| Compound | Symmetry | Case | Functional | Result |
|---|---|---|---|---|
| NiSi2P3 (100) surface | Imm2 | 10.5 Å slab | PBEsol | mean distance to the nearest neighbour 2.217 Å; distance between the film's outermost nuclei 10.23 Å; shortest distance between two atoms 2.151 Å |
| rock-salt HfC | Fm-3m | (110) surface, 11.3 Å film | LDA | mean distance to the nearest neighbour 2.230 Å; distance between the film's outermost nuclei 9.599 Å; shortest distance between two atoms 2.154 Å |
| ferroelectric LiTaO3 (11-20) surface | R3c | 5.1 Å slab | PBEsol | mean distance to the nearest neighbour 1.865 Å; distance between the film's outermost nuclei 4.776 Å; shortest distance between two atoms 1.809 Å |
| MnP-type RhGe (001) surface | - | 9.7 Å slab | PBEsol | mean distance to the nearest neighbour 2.442 Å; distance between the film's outermost nuclei 8.542 Å; shortest distance between two atoms 2.432 Å |
| phase V Na2SO4 (001) surface | - | 15.6 Å slab | PBE | mean distance to the nearest neighbour 1.747 Å; distance between the film's outermost nuclei 14.22 Å; shortest distance between two atoms 1.497 Å |
| ordered W0.5Mo0.5N (10-10) surface | P-3m1 | 4.9 Å slab | PBEsol | mean distance to the nearest neighbour 2.079 Å; distance between the film's outermost nuclei 3.662 Å; shortest distance between two atoms 2.075 Å |
| anti-NiAs-type NbN (11-20) surface | - | 4.5 Å slab | PBE | mean distance to the nearest neighbour 2.036 Å; distance between the film's outermost nuclei 2.933 Å; shortest distance between two atoms 2.004 Å |
| wurtzite CdTe (10-10) surface | P6_3mc | 12.1 Å slab | PBE | mean distance to the nearest neighbour 2.820 Å; distance between the film's outermost nuclei 9.994 Å; shortest distance between two atoms 2.748 Å |
| SnGeSiN4 | - | (100) film, about 14 Å thick (on the ordered crystal's own axes), with Zr for the outermost Sn | PBEsol | mean distance to the nearest neighbour 1.806 Å; height between the outermost atoms 12.69 Å; distance from a replaced site to the nearest atom of the rest of the film 1.963 Å |
| HgMg3S3Se (11-20) surface | P3m1 | 10.3 Å slab | PBE | mean distance to the nearest neighbour 2.453 Å; distance between the film's outermost nuclei 8.740 Å; shortest distance between two atoms 2.365 Å |
| β-Sn3N4 (0001) surface | - | 8.6 Å slab | PBEsol | mean distance to the nearest neighbour 2.012 Å; distance between the film's outermost nuclei 7.636 Å; shortest distance between two atoms 1.956 Å |
| A-type Y2O3 (0001) surface | P-3m1 | 5.9 Å slab | PBE | mean distance to the nearest neighbour 2.289 Å; distance between the film's outermost nuclei 4.250 Å; shortest distance between two atoms 2.215 Å |
| Ti2CN (11-20) surface | R-3m | 8.9 Å slab | LDA | mean distance to the nearest neighbour 2.034 Å; distance between the film's outermost nuclei 7.514 Å; shortest distance between two atoms 1.975 Å |
| BeTa2 (101) surface | I4/mcm | 5.7 Å slab | PBEsol | mean distance to the nearest neighbour 2.435 Å; distance between the film's outermost nuclei 4.150 Å; shortest distance between two atoms 2.348 Å |
| 1T'-TaTe2 (010) surface | C2/m | 7.2 Å slab | PBEsol | mean distance to the nearest neighbour 2.640 Å; distance between the film's outermost nuclei 6.396 Å; shortest distance between two atoms 2.582 Å |
| MgRuN2 (11-20) surface | R3m | 6.5 Å slab | PBE | mean distance to the nearest neighbour 1.900 Å; distance between the film's outermost nuclei 5.246 Å; shortest distance between two atoms 1.753 Å |
| galena (PbS) | Fm-3m | (001) surface, 14.7 Å film | PBEsol | mean distance to the nearest neighbour 2.817 Å; distance between the film's outermost nuclei 11.59 Å; shortest distance between two atoms 2.778 Å |
| TiSSe | P6_3mc | 2D slab, 2-layer stack | PBE+D3(BJ) | mean distance to the nearest neighbour 2.453 Å; height between the outermost atoms 8.892 Å; mean spacing of the layers 5.893 Å |
| CrNi3 (11-20) surface | P-6m2 | 3.7 Å slab | PBEsol | mean distance to the nearest neighbour 2.271 Å; distance between the film's outermost nuclei 2.305 Å; shortest distance between two atoms 2.019 Å |
| ZnSnI4Br2 | - | 2D slab | PBEsol | mean distance to the nearest neighbour 2.720 Å; height between the outermost atoms 3.409 Å; lattice constant a 6.852 Å; lattice constant b 12.09 Å; mean distance from Br to its 2 nearest neighbours 2.653 Å; mean distance from I to its 2 nearest neighbours 2.823 Å |
| MgAg2La | - | (110) thin film, ~10 Å thick, indexed on the ordered crystal's axes, outermost La replaced by Y | PBEsol | mean distance to the nearest neighbour 2.904 Å; height between the outermost atoms 7.463 Å; distance from a replaced site to the nearest atom of the rest of the film 2.897 Å |
| ordered SnS0.5Te0.5 (11-20) surface | R-3m | 8.5 Å slab | PBEsol | mean distance to the nearest neighbour 2.719 Å; distance between the film's outermost nuclei 6.514 Å; shortest distance between two atoms 2.635 Å |
| CsCNO (100) surface | Pnma | 11.7 Å slab | PBEsol | mean distance to the nearest neighbour 1.669 Å; distance between the film's outermost nuclei 10.90 Å; shortest distance between two atoms 1.199 Å |
| PbSnSTe (11-20) surface | R3m | 8.8 Å slab | PBE | mean distance to the nearest neighbour 2.768 Å; distance between the film's outermost nuclei 6.885 Å; shortest distance between two atoms 2.632 Å |
| Ca2AgGa (010) surface | Amm2 | 6.1 Å slab | PBEsol | mean distance to the nearest neighbour 2.866 Å; distance between the film's outermost nuclei 3.981 Å; shortest distance between two atoms 2.624 Å |
| Fe2Co3Ga (110) surface | P4/mmm | 6.0 Å slab | PBEsol | mean distance to the nearest neighbour 2.390 Å; distance between the film's outermost nuclei 4.566 Å; shortest distance between two atoms 2.359 Å |
| LiAlF4 | - | (110) thin film, thickness ~9 Å, Cl replacing the outermost F atoms | PBEsol | mean distance to the nearest neighbour 1.772 Å; height between the outermost atoms 9.584 Å; distance from a replaced site to the nearest atom of the rest of the film 2.107 Å |
| CdI2-type GeI2 | P-3m1 | 2D slab, 4-layer stack | rev-vdW-DF2 | mean distance to the nearest neighbour 3.018 Å; height between the outermost atoms 24.25 Å; mean spacing of the layers 6.907 Å |
| HfWO4 (101) surface | P4/mmm | 11.5 Å slab | PBEsol | mean distance to the nearest neighbour 2.062 Å; distance between the film's outermost nuclei 10.37 Å; shortest distance between two atoms 1.926 Å |
| In2GaSb3 (010) surface | Imm2 | 13.8 Å slab | PBE | mean distance to the nearest neighbour 2.763 Å; distance between the film's outermost nuclei 11.88 Å; shortest distance between two atoms 2.703 Å |
| MgBC | P-6m2 | (11-20) surface, 4.3 Å film | PBEsol | mean distance to the nearest neighbour 1.832 Å; distance between the film's outermost nuclei 3.851 Å; shortest distance between two atoms 1.510 Å |
| TaC (110) surface | F-43m | 11.8 Å slab | LDA | mean distance to the nearest neighbour 2.035 Å; distance between the film's outermost nuclei 10.24 Å; shortest distance between two atoms 2.000 Å |